DFT results

formula; space group; case; theory; remark; result
amorphous phase of In-Ga-Zn-O with 1:4:1 cation stoichiometry; -; O atom (bonded to 3 Ga at 1.86 to 1.95 Å), no defects, quench #8; HSE06 on r²SCAN geometries; "such values missed their lab check; a learned potential made the glass"; ¹⁷O quadrupolar coupling constant C_Q 6.25 MHz
tetragonal VAl3; I4/mmm, #139; cleavage along the (100) plane, D0₂₂-type, symmetric mixed V/Al termination, interplanar spacing at the cut 1.87 Å; PBEsol on rescaled r²SCAN geometries; "not checked against measurements; may be of another magnetic state"; "Griffith work of fracture after relaxation in a 1×1 in-plane cell (both fracture surfaces together) 4.19 J/m2; unrelaxed cleavage energy (total for both faces) 4.32 J/m2; ideal cleavage strength (rigid separation, estimated at the opening where the r2SCAN stress peaks) 27.7 GPa"
bare θ-TaN(0001), ending in Ta; -; etch step CH3F(g) → CH3 (on 3 Ta) + F (on 3 Ta) (CH3F breaking its C-F bond), 0.89 nm² cell; rev-vdW-DF2//r²SCAN+rVV10; "not checked against measurements; a structure isn't fully relaxed; its electronic state is in doubt; the surface is metastable, as it has a lower form"; "E(TS) − E(adsorbed state) 0.54 eV; relative energy of the transition state, with the separated reactants as zero 0.16 eV; reverse barrier 4.40 eV; maximum energy climb along the reaction path, from any state to a later one 0.54 eV"
Ti3SiC2; P63/mmc; Mo on Si's site; PBEsol on r²SCAN geometries; not checked against measurements; Mo impurity formation energy, referenced to bulk Mo and bulk Si 2.06 eV
cubic BN (F-43m) with S on 1.56% of the N sites (1.3×10²¹ cm⁻³); -; periodic array of neutral dopants, at the undoped r2SCAN lattice, no spin-orbit coupling; LAK on r²SCAN geometries; not checked against measurements; "zone-folding-corrected Fermi velocity ratio v_F(doped)/v_F(undoped band) 0.96; spectral weight of the unfolded band at the Fermi surface 96 %; relative S weight in the band's Fermi-surface states 6.2 %; fraction of the band on the replaced host atom prior to doping, at the Fermi surface 0.6 %"
ordered In0.5Ga0.5As; -; struck Ga lattice atom, CuAu-ordered ZB, knock-on atom with 4 As neighbours, 144-atom box at 0 K, recoil direction [-0.41 -1 -0.02], 41° off the nearest bond, undeflected path passing 1.3 Å from the As atom 4.7 Å ahead, single 24.8 eV recoil run; r²SCAN molecular dynamics; -; "final number of arsenic vacancies (V_As) 0.00; final number of gallium vacancies (V_Ga) 1; final number of indium vacancies (V_In) 0.00; residual misplaced atom count (interstitial, shifted or anti-site) 1; number of same-species replacements 0.00; final distance of the primary recoil atom from its original lattice site 6.2 Å"
cuprite Cu2O; -; point defect Cl_O, net spin moment: 0 μB for charge +1, 1 μB for charge 0; r²SCAN; "it has rearranged away from the named sites; one charge is never the lowest (negative U); one vibration describes it poorly; one charge would lose its carrier to a band; from an extrapolated curve; such values missed their lab check"; Huang–Rhys factor S for relaxation in charge state 0 from the geometry of charge state +1 79
hydroxylated (-111) surface of monoclinic ZrO2 with 4.5 bridging OH groups per nm²; -; "band of the Zr-O stretch of O bonded to Hf and Zr (mixed with the antisymmetric Zr-O stretch of O bonded to Hf and three Zr; one mode per cell) at the reacting site before the step O-HfCl3* + H2O → O-HfCl2(OH)* + HCl (earlier: HfCl4 binds at O-H and loses Cl as HCl), supercell cross-section 1.3 nm²"; PBEsol; -; mean internuclear distance r of the bonds taking part in the stretch 2.004 Å
elementary step Mo((CH3)3CN)2(NH3)* → Mo((CH3)3CN)2(NH2)* + H* on the Mo/N-terminated β-Mo2N(001) surface; -; -; rev-vdW-DF2; "this method puts whole depositions too far uphill; the program warned about an electronic state"; reaction energy with each species adsorbed separately -0.82 eV
bixbyite In2O3; Ia-3; C on O's site next to interstitial H, net spin 1 μB at charge +2 and 0 μB at charge +1; HSE06; "it has rearranged away from the named sites; one charge is never the lowest (negative U)"; "configuration coordinate displacement ΔQ for the +2/+1 transition 2.68 amu^½ Å; largest single-atom relaxation between charge states +2 and +1 0.18 Å"
free-standing fluorite (Fm-3m) CeO2(100) slab with 6 cation layers; -; with 1 × (2 N in place of 3 O) per side per cell, in-plane cell area 29 Å²; r²SCAN+rVV10; not checked against measurements; "cation interlayer relaxation Δd_1,2 vs. bulk (counted from the surface inward, top and bottom averaged) -5.8 %; cation interlayer relaxation Δd_2,3 vs. bulk (counted from the surface inward, top and bottom averaged) -0.3 %; cation interlayer relaxation Δd_3,4 vs. bulk (counted from the surface inward, top and bottom averaged) 0.0 %"
bixbyite Y2O3; -; Ge_Y–Al_Y pair, charge -1, C1 symmetry, local vibrational mode: the 3rd highest of 3 found about its light atoms, mostly of atoms other than the defect's Al; r²SCAN; may lie within the host's longitudinal optical band; "mode kinetic energy fraction on O at 1.84 Å from the defect's Al 0.18; normalised kinetic energy distribution (KED) weight of the O atom contributing more to the mode out of 2 nearby 0.16; modal KE fraction (nearby O, lower value of 2) 0.10; proportion of the vibrational mode's kinetic energy localised on the aluminum of the defect 0.08; mode kinetic energy fraction on O at 1.80 Å from the defect's Al 0.06"
Ir adatom on N-precovered Ir(111) (3.9 N/nm²); -; cell cross-section 1.03 nm^2; r²SCAN+rVV10//rev-vdW-DF2; the same calculation in rev-vdW-DF2 missed its lab check on clean surfaces; "E_f vs. bulk Ir 2.38 eV; E_ads − E_ads(clean surface), positive if weaker 0.44 eV"
SiH2Cl2* → SiHCl2* + H* step on a CoSi(100) slab with Co/Si termination and 3.2 Me-amd per nm² already adsorbed; -; 1.56 nm² cell, Me-amd: N,N'-dimethylacetamidinate; optB88-vdW//rev-vdW-DF2; "the same calculation in rev-vdW-DF2 missed its lab check on clean surfaces' barriers; it may split as it lands; the layer has a lower arrangement that the search missed; only an estimate, as no saddle converged"; activation barrier relative to the adsorbed reactant 0.12 eV
4H-SiC; P63mc, #186; V_Si–Mg_Si pair, both on k sites of Si, spin moment 1 μB in charge state -1 and 2 μB in charge state -2, metastable in charge state -2; HISS; "the same atoms are lower as another defect; may be a broken-symmetry spin state; the spin is unsure; the pair isn't bound at some charges; such barriers missed their lab check, and real ones can be far lower"; "classical barrier to electron trapping by the defect in charge state -1, from configuration-coordinate curves 2.16 eV; Marcus barrier for electron capture in charge state -1 0.41 eV; Marcus-theory energy barrier to hole capture, initial charge -2 0.98 eV"
amorphous In-Ga-Zn oxide (In:Ga:Zn = 5:1:6); -; O atom (bonded to 1 In, 1 Ga and 1 Zn at 1.85 to 2.14 Å), defect-free, quenched sample 7; HSE06 on r²SCAN geometries; "such values missed their lab check; a learned potential made the glass"; ¹⁷O quadrupolar coupling constant C_Q 4.61 MHz
amorphous phase of In-Ga-Zn-O with 2:3:1 cation stoichiometry; -; "Ga atom (bonded to 4 O; 3.49 Å from the defect) at interstitial H (charge -1; as a hydroxyl; nearest metals Ga at 2.3 Å, Zn at 2.5 Å, In at 2.6 Å, Ga at 3.1 Å and In at 3.1 Å)"; LAK on r²SCAN geometries; "such values missed their lab check; a learned potential made the glass; metals trap two of the electrons, and in HSE06 such forms are almost never as stable as charge +1; includes a lasting rearrangement of the glass"; gallium-71 quadrupolar coupling C_Q 24.7 MHz
I_Si in Ti5Si3(0001) (Si/Ti-terminated, site depth 2.6 Å); -; -; RPBE on rescaled rev-vdW-DF2 geometries; "the same calculation in rev-vdW-DF2 missed its lab check on pure metals; reference state: run without spin, though it may be magnetic"; solute segregation energy (zero at the corresponding site 5.1 Å deep, negative where this site is more stable) -0.06 eV
Co diffusion along the Σ7 (21-30)[0001] symmetric tilt grain boundary in hcp Ru; -; -; RPBE; the same calculation in r2SCAN missed its lab check; E_segr vs the solute in its ground-state site in bulk Ru (<0 = bound) -0.42 eV
the aqueous cleavage of the Si-N bond of Si(NH2)(OH)2-N(SiH3)2 (a cluster model of silicon nitride) by water (helped by NH3); -; 3 further explicit waters, etchant at 1 mol/L, associative path; ωB97M-V/SMD//B3LYP-D4; "this method missed its lab check; ωB97M-V's Si-N barriers are far below those from measured etch rates"; "overall free-energy barrier ΔG‡ (25 °C, largest climb from the reactants or any earlier minimum) 68.0 kJ/mol; log10 of the reaction rate per bond in 1/s from the Eyring equation at 25 °C with 1 M etchant 0.9; log_10 of the per-bond second-order Eyring rate constant (M⁻¹ s⁻¹) at 25 °C in the dilute limit 0.9"
amorphous indium gallium oxide with an atomic In:Ga ratio of 2:1; -; "O atom (bonded to 2 In and 1 Ga; 2.71 Å from the defect) at interstitial H (charge -1; as H on metal; nearest metals In at 1.8 Å, In at 2.0 Å, Ga at 2.4 Å, Ga at 3.3 Å and Ga at 3.6 Å)"; HSE06 on r²SCAN geometries; "such values missed their lab check; a learned potential made the glass; usually not the lowest form at this charge"; ¹⁷O quadrupolar coupling constant C_Q 5.22 MHz
luzonite Ga0.75Al0.25As; -; point defect Pd_Ga, ordered alloy, chemical potentials referenced to the elemental phases; r²SCAN with HSE06 band edges; not checked against measurements; "E_form (E_F at midgap) 2.06 eV; favored charge state for the Fermi level at the gap center -1 e"
adsorbed Al(Me-amd)(C2H5)2 on the aluminum-terminated (100) face of RuAl; -; Me-amd: N,N'-dimethylacetamidinate; detailed balance with unit sticking on r²SCAN+rVV10//rev-vdW-DF2; the same calculation in rev-vdW-DF2 missed its lab check on binding energies; log10(k_d/s⁻¹) for desorption at 200 °C 0.1
alpha-cristobalite SiO2 (101) surface carrying 4.9 × 10¹⁴ single silanols/cm²; -; gain peak (mostly the antisymmetric C-H stretch of CH3 bonded to N) in the infrared difference spectrum (after less before, reacting groups only, field normal to the surface, 20 cm-1 line width) of the step O-SiMe3* + ZrCp(NMe2)3 → O-Zr(C5H5)(NMe2)2* + SiMe3(NMe2) (earlier: SiMe3(NMe2) binds at O-H and loses NMe2 as HNMe2), supercell cross-section 1.6 nm²; r²SCAN+rVV10; "not checked against measurements; the product may have lower forms"; IR intensity gain per cell, expressed as a single line of equal peak height 45 km/mol